First-principles data

PBE run on MgGaGe [P4/nmm] finished: volumetric mass density = 4.50 g/cm³, formation energy ΔE_cp relative to the most competing phases = 124 meV atom⁻¹, E_coh per atom = 2.63 eV atom⁻¹, DOS at the Fermi level = 0.42 per eV per atom
r2SCAN run on Ba2RuH6 [Fm-3m, cubic] finished: volumetric mass density = 4.89 g/cm³, E_coh per atom = 3.38 eV atom⁻¹
r2SCAN run on FeAl [P4/mmm, tetragonal] finished: volumetric mass density = 5.45 g/cm³, formation energy ΔE_cp relative to the most competing phases = 44 meV atom⁻¹, E_coh per atom = 4.33 eV atom⁻¹, DOS at the Fermi level = 0.50 per eV per atom; vs expt.: FeAl (Pm-3m): density 5.6 g/cm³
r2SCAN run on Sc4GaAs [I422, tetragonal] finished: volumetric mass density = 4.27 g/cm³, formation energy ΔE_cp relative to the most competing phases = 124 meV atom⁻¹, E_coh per atom = 4.35 eV atom⁻¹, DOS at the Fermi level = 0.77 per eV per atom
r2SCAN run on Ca5Ni2O8 [Immm, orthorhombic] finished: volumetric mass density = 3.83 g/cm³, formation energy ΔE_cp relative to the most competing phases = 96 meV atom⁻¹, E_coh per atom = 5.27 eV atom⁻¹
PBE run on Na2CaGd2O5 [Cmcm, orthorhombic] finished: volumetric mass density = 5.54 g/cm³, formation energy ΔE_cp relative to the most competing phases = 16 meV atom⁻¹, E_coh per atom = 5.45 eV atom⁻¹
r²SCAN+rVV10 run on CsSrBi [P63/mmc, hexagonal] finished: volumetric mass density = 5.91 g/cm³, formation energy ΔE_cp relative to the most competing phases = 75 meV atom⁻¹, E_coh per atom = 2.59 eV atom⁻¹
r2SCAN run on Ni3CuH2 [Cmmm, orthorhombic] finished: volumetric mass density = 8.51 g/cm³, formation energy ΔE_cp relative to the most competing phases = 29 meV atom⁻¹, E_coh per atom = 3.73 eV atom⁻¹, DOS at the Fermi level = 0.50 per eV per atom
r2SCAN run on CaMn2P2 [P-3m1] finished: volumetric mass density = 3.63 g/cm³, formation energy ΔE_cp relative to the most competing phases = -143 meV atom⁻¹, E_coh per atom = 4.05 eV atom⁻¹
r²SCAN+U run on Li2CoFe3O6 [C2] finished: volumetric mass density = 5.04 g/cm³, formation energy ΔE_cp relative to the most competing phases = 43 meV atom⁻¹
r²SCAN+rVV10 run on Ca5B3CN5 [I4mm, tetragonal] finished: volumetric mass density = 2.63 g/cm³, E_coh per atom = 5.61 eV atom⁻¹; vs expt.: Ca5B3CN5 (cubic): density 2.5827 g/cm³ (X-ray density)
r²SCAN+rVV10 run on EuBi2O4Cl [P4/mmm, tetragonal] finished: volumetric mass density = 8.29 g/cm³, formation energy ΔE_cp relative to the most competing phases = -100 meV atom⁻¹, E_coh per atom = 4.62 eV atom⁻¹
r²SCAN+rVV10 run on Fr2GeTe5 [I4/mcm, tetragonal], no spin finished: volumetric mass density = 5.95 g/cm³
r²SCAN+U run on Ba5Mn2Te2F10 [R-3m, rhombohedral] finished: volumetric mass density = 4.75 g/cm³, formation energy ΔE_cp relative to the most competing phases = 43 meV atom⁻¹
r²SCAN+rVV10 run on CsSnI3 [R-3m] finished: volumetric mass density = 4.56 g/cm³, formation energy ΔE_cp relative to the most competing phases = 32 meV atom⁻¹, E_coh per atom = 2.76 eV atom⁻¹
r2SCAN run on SrMnN2 [I-42d] finished: volumetric mass density = 5.01 g/cm³, formation energy ΔE_cp relative to the most competing phases = 134 meV atom⁻¹, E_coh per atom = 4.36 eV atom⁻¹, DOS at the Fermi level = 0.16 per eV per atom
r2SCAN run on MnNb3O6 [Immm] finished: volumetric mass density = 6.05 g/cm³, E_coh per atom = 6.48 eV atom⁻¹
r2SCAN run on hcp FeH [P63/mmc, hexagonal] finished: volumetric mass density = 6.93 g/cm³, formation energy ΔE_cp relative to the most competing phases = 73 meV atom⁻¹, E_coh per atom = 3.43 eV atom⁻¹, DOS at the Fermi level = 0.39 per eV per atom
r2SCAN run on ordered In0.5Ga0.5Te [R3m, rhombohedral] finished: volumetric mass density = 5.29 g/cm³, E_coh per atom = 2.88 eV atom⁻¹
r²SCAN+rVV10 run on LuCr3Se6 [C2/m, monoclinic] finished: volumetric mass density = 6.07 g/cm³, formation energy ΔE_cp relative to the most competing phases = 1 meV atom⁻¹, E_coh per atom = 4.35 eV atom⁻¹
r2SCAN run on D019 Fe3Ge [P63/mmc, hexagonal] finished: volumetric mass density = 8.13 g/cm³, formation energy ΔE_cp relative to the most competing phases = 37 meV atom⁻¹, E_coh per atom = 4.51 eV atom⁻¹, DOS at the Fermi level = 0.53 per eV per atom
r2SCAN run on BeV2SiO8 [P-4, tetragonal] finished: volumetric mass density = 2.14 g/cm³, E_coh per atom = 6.05 eV atom⁻¹
r2SCAN run on IrBrF5 [P-1] finished: volumetric mass density = 4.96 g/cm³, E_coh per atom = 3.21 eV atom⁻¹
r2SCAN run on Th2Pd2Sn [P4/mbm, tetragonal] finished: volumetric mass density = 11.02 g/cm³, formation energy ΔE_cp relative to the most competing phases = -17 meV atom⁻¹, E_coh per atom = 5.56 eV atom⁻¹, DOS at the Fermi level = 0.46 per eV per atom
r2SCAN run on LiSrBi [Pnma, orthorhombic] finished: volumetric mass density = 5.79 g/cm³, formation energy ΔE_cp relative to the most competing phases = -84 meV atom⁻¹, E_coh per atom = 2.89 eV atom⁻¹
r2SCAN run on Mg2Cu3Al [R-3m, rhombohedral] finished: volumetric mass density = 5.02 g/cm³, formation energy ΔE_cp relative to the most competing phases = -29 meV atom⁻¹, E_coh per atom = 3.35 eV atom⁻¹, DOS at the Fermi level = 0.27 per eV per atom
r2SCAN run on NbO2 [P42/mnm, tetragonal] finished: volumetric mass density = 5.84 g/cm³, formation energy ΔE_cp relative to the most competing phases = 45 meV atom⁻¹, E_coh per atom = 6.79 eV atom⁻¹, DOS at the Fermi level = 0.28 per eV per atom; vs expt.: NbO2 (I41/a): density 5.9 g/cm³ (single crystal, 293 K); NbO2 (tetragonal, I41/a): cohesive energy 6.9272 eV per atom (0 K)
PBE run on Os3Ge7 [Im-3m] finished: volumetric mass density = 10.52 g/cm³, formation energy ΔE_cp relative to the most competing phases = 34 meV atom⁻¹, E_coh per atom = 5.16 eV atom⁻¹, DOS at the Fermi level = 0.48 per eV per atom
r²SCAN+U run on Rb2InCrF6 [Fm-3m, cubic] finished: volumetric mass density = 4.19 g/cm³, formation energy ΔE_cp relative to the most competing phases = 54 meV atom⁻¹
rev-vdW-DF2 run on AgGaCl4 [P-1, triclinic] finished: volumetric mass density = 3.23 g/cm³, formation energy ΔE_cp relative to the most competing phases = 24 meV atom⁻¹
r²SCAN+rVV10 run on ZnIn2Te4 [I-42m, tetragonal] finished: volumetric mass density = 5.69 g/cm³, formation energy ΔE_cp relative to the most competing phases = -14 meV atom⁻¹, E_coh per atom = 2.90 eV atom⁻¹; vs expt.: ZnIn2Te4 (defect chalcopyrite, I-4): density 5.83 g/cm³
PBE run on CaHfO3 [R-3] finished: volumetric mass density = 6.41 g/cm³, formation energy ΔE_cp relative to the most competing phases = 15 meV atom⁻¹, E_coh per atom = 6.86 eV atom⁻¹